Calculated properties

Calculations on the La_Hf–W_Hf center in monoclinic hafnium oxide (charge +2, spin 1/2, about C1 symmetry, nucleus: W with 7 O at 1.83 to 2.23 Å, part of the defect, 4.6 Å from the atom with the most spin) with HSE06 hybrid DFT (remark: transition-metal guests' couplings missed their lab check; the isotropic part lacks core polarization; in a test radical the isotropic part was over 25% off the all-electron value) yield an anisotropic ¹⁸³W hyperfine coupling constant b (A∥ = a + 2b) of 0.04 MHz.
With r2SCAN on HSE06 geometries, we obtain for the C_O–W_Hf center in ordered Hf0.5Zr0.5O2 (Pc) (polar orthorhombic phase, Hf and Zr in alternate (001) planes, charge +1, spin 1/2, on the O site with 2 Hf and 1 Zr at a mean 2.11 Å, about C1 symmetry, nucleus: W with 1 C at 1.85 Å and 6 O at 1.99 to 2.28 Å, part of the defect, 1.85 Å from the atom with the most spin) (remark: transition-metal guests' couplings missed their lab check; this charge is never the stable one; the orbital term is left out, and may be large; the isotropic part lacks core polarization; in a test radical the isotropic part was over 25% off the all-electron value) an anisotropic ¹⁸³W hyperfine coupling constant b (A∥ = a + 2b) of -7.12 MHz.
Calculations on W on Al's site in wurtzite AlN (P63mc) (charge +1, spin 1, about C3v symmetry, nucleus: W with 5 N at 1.97 to 2.72 Å, part of the defect and with the most spin) with r2SCAN on HSE06 geometries (remark: transition-metal guests' couplings missed their lab check; the orbital term is left out, and may be large; the isotropic part lacks core polarization; in a test radical the isotropic part was over 25% off the all-electron value) yield an anisotropic ¹⁸³W hyperfine coupling constant b (A∥ = a + 2b) of 9.22 MHz.